DFT results

PET-OMat-S (machine-learned potential) predicts that WMoGeSi3 (Amm2, No. 38) (-0.5% (100) biaxial strain) has a volume of 13.9 Å^3/atom. PET-OMat-S (machine-learned potential) gives FePtPdNi intermetallic (Pmmm, No. 47) (-1.5% (010) biaxial strain) a strain energy Es of 4.360 meV per atom and a mean biaxial stress (tension positive) of -3.323 GPa. PBE+D3(BJ) gives Sn2S3Se (Pmc2_1, No. 26) (-2% axial strain in the [010] direction) a maximum first-shell bond length around sulfur of 2.607 Å and a mean lateral strain ε_lat of 0.542 %. DFT-PBEsol gives Ag2In2SeTe3 (P1, No. 1) a volume of 31.5 Å^3/atom. PBE+D3(BJ) gives tungsten(IV) oxide (WO2) (P6_3/mmc, No. 194) (remark: without LO-TO splitting) a highest optical phonon frequency at Γ of 712 cm^-1. PET-OMAD-S (machine-learned potential) gives Sr2HfZrO6 (strontium hafnium zirconium oxide) (P4/mbm, No. 127) (-1.2% (001) biaxial strain) a volume of 13.3 Å^3/atom. vdW-DF-cx gives SnPtS4 (P2/m) (at 2 GPa) a volume of 19.2 Å^3/atom. MACE-MPA-0 (machine-learned potential) gives LuBiAl2O6 (lutetium bismuth aluminum oxide) (P4/mmm, No. 123) a lowest zone-centre optic mode frequency (negative when imaginary) of -158.9 cm^-1.